When a neutral molybdenum-on-titanium antisite (site 1 of 2) in rhombohedral Mo3NbTi4C4 [R3m, rhombohedral] (24-atom cell) is calculated with LDA, the density of electronic states g(E) within roughly 0.4 eV on either side of the Fermi level is 0.808 states/eV per atom.
When the neutral niobium self-interstitial in trigonal MoNbN [P3m1, trigonal] (27-atom cell) is calculated with PBEsol, the density of electronic states g(E) within roughly 0.4 eV on either side of the Fermi level is 0.515 states/eV per atom.
When Ta8CaPd7 [Cm] (close pair) is calculated with PBEsol, the density of electronic states g(E) within roughly 0.4 eV on either side of the Fermi level is 0.757 states/eV per atom and the binding energy Eb of the defect pair (negative for attraction) is -0.350 eV.
We ran revTPSS on TiPtAl [P63/mmc] and found that its density of electronic states g(E) within roughly 0.4 eV on either side of the Fermi level is 0.745 states/eV per atom.
We ran HSE06 on Cd substituting for Cu in PtCu3 [Pm-3m] (1 in 24) and found that its density of electronic states g(E) within roughly 0.4 eV on either side of the Fermi level is 0.224 states/eV per atom.
We ran OFR2 on tetragonal Ga5PdSc [P4/mmm, tetragonal] and found that its density of electronic states g(E) within roughly 0.4 eV on either side of the Fermi level is 0.335 states/eV per atom.
We ran r2SCAN+D4 on a neutral silver vacancy defect (next to 3 Ag, 1 S and 2 Te) in orthorhombic ordered AgTe0.5S0.5 [Cmc21, orthorhombic] (32-atom cell) and found that its density of electronic states g(E) within roughly 0.4 eV on either side of the Fermi level is 0.135 states/eV per atom.
When Ni35Si [P-6m2] is calculated with LDA, the density of electronic states g(E) within roughly 0.4 eV on either side of the Fermi level is 1.656 states/eV per atom, the spin polarization near the Fermi level is -55.88 % and the highest spin moment of any atom is 0.636 Bohr magnetons.
When a titanium dopant on a hafnium site in trigonal CrHf2B6 [P-31m, trigonal] (1 in 6) is calculated with optB86b-vdW, the density of electronic states g(E) within roughly 0.4 eV on either side of the Fermi level is 0.280 states/eV per atom, the spin polarization near the Fermi level is 38.02 %, the M_tot per cell is 5.759 Bohr magnetons and the highest spin moment of any atom is 1.849 Bohr magnetons.
We ran HSE06 on a zinc dopant on an aluminum site (next to 8 Ni) in orthorhombic Al4CuNi3 [Pmmm, orthorhombic] (1 in 16) and found that its density of electronic states g(E) within roughly 0.4 eV on either side of the Fermi level is 0.250 states/eV per atom.
We ran v2-sregTM on NbPt12Al3 [P4/mmm] and found that its density of electronic states g(E) within roughly 0.4 eV on either side of the Fermi level is 0.460 states/eV per atom.
We ran PBEsol on monoclinic Mn3PdPt2Fe2 [C2/m, monoclinic] and found that its density of electronic states g(E) within roughly 0.4 eV on either side of the Fermi level is 1.340 states/eV per atom, its spin polarization near the Fermi level is -4.66 % and its highest spin moment of any atom is 3.221 Bohr magnetons.